HSE06 on r²SCAN geometries run on amorphous InGaZnO4 cooled from the melt at 270 K/ps, O atom (bonded to 2 In and 1 Ga; 3.62 Å from the defect) at an O vacancy (charge 0; the missing O was bonded to 2 In and 1 Ga; nearest metals In at 1.7 Å, In at 2.1 Å, Ga at 2.4 Å, Ga at 3.1 Å and Ga at 3.4 Å) (remark: such values missed their lab check; a learned potential made the glass; the structure isn't a minimum in HSE06) finished: ¹⁷O quadrupolar coupling constant C_Q = 5.78 MHz